Crystal  Symmetry  Case  Functional  Remark  VBM depth below vacuum [eV]
ordered ZnTe0.5Se0.5(112) surface  P-4m2, No. 115  outermost layer Zn2TeSe, subsurface Zn2TeSe, from the bulk band edges  HSE06  -  5.81
ZnNdAsO(101) surface  P4/nmm, No. 129  outermost layer Nd, subsurface ZnO, from the bulk band edges  r2SCAN  4f levels left out  2.97
Sc2C3N6(10-11) surface  R-3c, No. 167  outermost layer CN2, subsurface N, from the bulk band edges  HSE06  -  7.92
Ag2In2TeSe3  C2  (110) surface, ending in Se over In, from the bulk band edges  HSE06  -  5.93
Nb2SnO6(100) surface  C2/c, No. 15  outermost layer a half-occupied layer of Sn, subsurface O, from the bulk band edges  HSE06  -  5.50
CdKGeAs2(010) surface  P-1, No. 2  outermost layer Cd, subsurface 2 As, from the bulk band edges  r²SCAN+rVV10  -  3.93
BeGeSb2(110) surface  I-42d, No. 122  outermost layer Sb, subsurface BeGe, from the bulk band edges  HSE06  -  4.84
danburite (CaSi2B2O8)  -  (100) surface plane, outermost layer O, subsurface 2 B, 2 O and 2 O, from the bulk band edges  HSE06  -  8.15
SnTl2As2S6(0001) surface  P-3, No. 147  outermost layer Tl, subsurface 3 S, from the bulk band edges  r²SCAN+rVV10  -  5.21
RuCuF6(10-1) surface  P-1, No. 2  outermost layer a half-occupied layer of F, subsurface 2 F and CuRu, from the bulk band edges  HSE06  -  8.29
monoclinic SiAs(20-1) surface  -  outermost layer As, subsurface 2 As, from the bulk band edges  r²SCAN+rVV10  -  5.05
GaCaLiN2(010) surface  P21/c, No. 14  outermost layer CaGaN, subsurface LiN, from the bulk band edges  r2SCAN  -  3.92